Simulation summary

orthorhombic Ca<sub>6</sub>MgAl<sub>2</sub> [No. 71]; r2SCAN; total magnetic moment per atom 0.0 μB/atom
monoclinic Cs<sub>2</sub>Pt<sub>3</sub>O<sub>8</sub> [No. 12]; r2SCAN; total magnetic moment per atom 0.0 μB/atom
monoclinic Tl<sub>2</sub>HgPuS<sub>4</sub> [No. 10]; r²SCAN+rVV10; total magnetic moment per atom 0.0 μB/atom
MgCoGa [Pmmm]; r2SCAN; total magnetic moment per atom 0.0 μB/atom
ZrNi3Zn2 [P-3m1]; r2SCAN; total magnetic moment per atom 0.0 μB/atom
hexagonal PuGa<sub>2</sub> [No. 191]; r2SCAN; total magnetic moment per atom 1.9 μB/atom
orthorhombic Ba<sub>2</sub>NpN<sub>3</sub> [No. 67]; r2SCAN; total magnetic moment per atom 0.0 μB/atom
monoclinic Tl<sub>2</sub>CoCl<sub>2</sub>F<sub>2</sub> [No. 12]; r²SCAN+U+rVV10; total magnetic moment per atom 0.0 μB/atom
orthorhombic RbGdMnSe<sub>3</sub> [No. 63]; r²SCAN+rVV10; total magnetic moment per atom 0.0 μB/atom
monoclinic V<sub>3</sub>Co<sub>7</sub> [No. 12]; r2SCAN; total magnetic moment per atom 0.3 μB/atom
CaYPd [C2/m]; r2SCAN; total magnetic moment per atom 0.0 μB/atom
Pu3CSb [Pm-3m]; r2SCAN; total magnetic moment per atom 3.3 μB/atom
monoclinic FeCo<sub>3</sub>Pt [No. 11]; r2SCAN; total magnetic moment per atom 1.8 μB/atom
Li4NpTa3N8 [R-3m]; r2SCAN; total magnetic moment per atom 0.1 μB/atom
rhombohedral Hf<sub>2</sub>FeCo<sub>3</sub> [No. 166]; r2SCAN; total magnetic moment per atom 0.9 μB/atom
monoclinic MgPu<sub>2</sub>Cl<sub>6</sub> [No. 12]; r²SCAN+rVV10; total magnetic moment per atom 1.3 μB/atom
cubic Ca<sub>6</sub>Sn<sub>2</sub>ON [No. 225]; r2SCAN; total magnetic moment per atom 0.0 μB/atom
KTl2MnCl6 [P-1]; r²SCAN+U+rVV10; total magnetic moment per atom 0.4 μB/atom
cubic Ba<sub>2</sub>ScIrO<sub>6</sub> [No. 225]; r2SCAN; total magnetic moment per atom 0.2 μB/atom
triclinic K<sub>2</sub>PtPu<sub>3</sub>O<sub>12</sub> [No. 1]; r2SCAN; total magnetic moment per atom 0.1 μB/atom
cubic TiMnIrZn [No. 216]; r2SCAN; total magnetic moment per atom 0.9 μB/atom
orthorhombic YZrIn<sub>2</sub> [No. 47]; r2SCAN; total magnetic moment per atom 0.0 μB/atom
tetragonal FeRu<sub>4</sub>Al<sub>5</sub> [No. 123]; r2SCAN; total magnetic moment per atom 0.0 μB/atom
monoclinic C<sub>12</sub>H<sub>14</sub>CoN<sub>4</sub>O<sub>6</sub>S<sub>2</sub> [No. 14]; r²SCAN+rVV10; total magnetic moment per atom 0.1 μB/atom